First-principles data

Compound; Symmetry; Case; Functional; Remark; Formation energy E_f [eV]
RhLaPF; P4/nmm, #129; neutral P_Rh center, 32-atom cell, from the pure elements; DFT-PBEsol; -; 2.34
CuAg₈; P3̄m1, #164; neutral Cu_Ag center (site 4 of 4), 36-atom cell, Ag-rich; r²SCAN+SOC; doubtful: it includes the strain energy of another functional's geometry; 0.07
ordered CdS₀.₂₅Se₀.₇₅; Pm, #6; neutral Se_S center (site 1 of 2), 32-atom cell, from the pure elements; SevenNet-l3i5 (machine-learned potential); -; 0.03
Ba2SrAg2; P4/mbm; neutral Ag vacancy, 30-atom cell, from the pure elements; r²SCAN+SOC; doubtful: it includes the strain energy of another functional's geometry; 0.76
Ir₂SrB₂; Fddd, #70; neutral Va_Sr center, 30-atom cell, from the pure elements; r²SCAN+SOC; doubtful: it includes the strain energy of another functional's geometry; 3.56
Pb2Cd5Te7; P1; neutral Cd vacancy (site 1 of 5), 28-atom cell, from the pure elements; DFT-r2SCAN; doubtful: it includes the strain energy of another functional's geometry; 1.93
Cu₄AgTi₃; Pmm2, #25; neutral Va_Cu center (next to 4 Cu and 8 Ti), 32-atom cell, from the pure elements; DFT-HSE06; doubtful: it includes the strain energy of another functional's geometry; 1.42
Al₂Cu₃Ti; P6₃/mmc, #194; neutral Al_Cu center (11-fold site), 48-atom cell, from the pure elements; DFT-HSE06; doubtful: it includes the strain energy of another functional's geometry; 0.22
Zr8C4O3; C2/m; neutral O vacancy (site 1 of 2), 30-atom cell, from the pure elements; DFT-r2SCAN; -; 5.23
Au₃Nb₁₃; Pmmm, #47; neutral Au_Nb center (site 3 of 6), 32-atom cell, Nb-rich; DFT-PBEsol; -; 0.71
InZr₄C₂S; P6̄m2, #187; neutral Va_Zr center (site 1 of 2), 32-atom cell, from the pure elements; DFT-PBEsol; -; 5.18
ZnHgMgSe₃; P3m1, #156; neutral Hg_Se center (next to 1 Mg and 3 Zn), 24-atom cell, from the pure elements; r²SCAN+SOC; -; 3.38
TlNiGaF6; P312; neutral Li interstitial, 27-atom cell, from the pure elements; DFT-PBEsol; -; -1.80
potassium metatantalate (KTaO₃); Cmmm, #65; neutral Hᵢ center, 30-atom cell, from the pure elements; DFT-HSE06; doubtful: it includes the strain energy of another functional's geometry; 1.39
AgY₃Ca₃S₈; R3̄m, #166; neutral Va_Ca center, 30-atom cell, from the pure elements; r²SCAN+rVV10; -; 4.80
Al₇As₃Sb₄; R3m, #160; neutral Va_Sb center (site 3 of 4), 42-atom cell, from the pure elements; DFT-r2SCAN; -; 3.53
NaLiTa2S4; P-3m1; neutral Ta-on-Na antisite, 72-atom cell, from the pure elements; DFT-r2SCAN; -; 4.64
BiSb₅Te₉; P3m1, #156; neutral Va_Sb center (site 3 of 5), 45-atom cell, from the pure elements; r²SCAN+D3(BJ); -; 1.91
ordered In₀.₈₇₅Ga₀.₁₂₅As₀.₁₂₅Sb₀.₈₇₅; P1, #1; neutral Va_In center (site 5 of 7), 48-atom cell, from the pure elements; BEEF-vdW; doubtful: it includes the strain energy of another functional's geometry; 1.97
V6RhGa; Pm-3; neutral Ga vacancy, 32-atom cell, from the pure elements; DFT-r2SCAN; -; 4.00
copper aluminum selenide (CuAlSe₂); P4₂/m, #84; neutral Va_Se center, 32-atom cell, from the pure elements; DFT-r2SCAN; -; 2.58
AlSc₅YN₇; Cm, #8; neutral Va_Sc center (site 4 of 5), 42-atom cell, from the pure elements; DFT-r2SCAN; -; 9.96
ordered Sr₀.₂₅Ca₀.₇₅Pd; P4/mmm, #123; neutral Va_Sr center, 32-atom cell, from the pure elements; DFT-PBEsol; -; 2.65
Sc8PdCu2; C2/m; neutral Cu-on-Sc antisite (site 1 of 4), 33-atom cell, from the pure elements; DFT-PBEsol; -; 0.25
AlZr₆C₄; P2₁/m, #11; neutral Va_Al center, 44-atom cell, from the pure elements; DFT-r2SCAN; -; 2.24
Zn₄PtMg₅; P4/mmm, #123; neutral Pt_Zn center (8-fold site), 40-atom cell, from the pure elements; rev-vdW-DF2; doubtful: it includes the strain energy of another functional's geometry; -1.70
HfZr2TiN4; I-4m2; neutral Zr-on-Ti antisite, 32-atom cell, from the pure elements; TM; doubtful: it includes the strain energy of another functional's geometry; -0.31
InZr₂Mg; I4/mmm, #139; neutral Hᵢ center, 32-atom cell, from the pure elements; r²SCAN-L; doubtful: it includes the strain energy of another functional's geometry; -0.63
BaAl2Se2Te2; Cccm; neutral Se vacancy, 28-atom cell, from the pure elements; DFT-HSE06; -; 3.43
Zn₂Ir₃La; P6/mmm, #191; neutral Znᵢ center, 36-atom cell, from the pure elements; DFT-HSE06; doubtful: it includes the strain energy of another functional's geometry; -0.76
W₃TaSe₈; Imm2, #44; neutral Ta_W center (site 2 of 2), 24-atom cell, from the pure elements; HSE06+D3(BJ); doubtful: it includes the strain energy of another functional's geometry; -1.00
GaInCaF₆; P312, #149; neutral Liᵢ center, 27-atom cell, from the pure elements; DFT-HSE06; -; -0.78